DFT results

compound, symmetry, system, theory, mean distance from N to 2 O neighbours (for the defect's N) [Å], net spin moment [μB]
alpha-Al2O3, R-3c, "Ga on Al's site next to N on O's site, charge +4, C1 symmetry", r2SCAN, 1.381, 1